{"formula": "LiScF4", "sg": "R-3m", "xc": "DFT-r2SCAN", "volume [Å³/atom]": 11.0}
{"formula": "NbMo", "sg": "Imma", "xc": "PET-MAD-S 1.6 (machine-learned potential)", "volume [Å³/atom]": 16.9}
{"formula": "Gd2MnFeSi2", "sg": "P-4m2", "xc": "SevenNet-l3i5 (machine-learned potential)", "volume [Å³/atom]": 18.3}
{"formula": "ordered In0.8Ga0.2N", "sg": "R-3m", "xc": "AM05", "volume [Å³/atom]": 11.9}